Computed values

formula & system & theory & remark & result \\
\hline
rearranged form of amorphous SiO2 with F & one impact of a neutral 15 eV Ar atom, incident along the normal, on a line that passes 0.56 Å from F 1.4 Å below the top and 0.92 Å from Si 2.3 Å below the top, slab at 0 K, at the moment of the greatest force on the projectile & r2SCAN molecular dynamics & the total energy wasn't well conserved; one trajectory, not a mean; a learned potential made the glass & projectile kinetic energy 7.21 eV \\
dissociative (e,2e) reaction of gas-phase ZrOBr$_{2}$ leading to neutral ZrOBr and the Br⁺ ion & - & B2GP-PLYP-D3(BJ)//ωB97X-D3(BJ) & not checked against measurements & 0 K thermochemical limit for the reaction 16.14 eV \\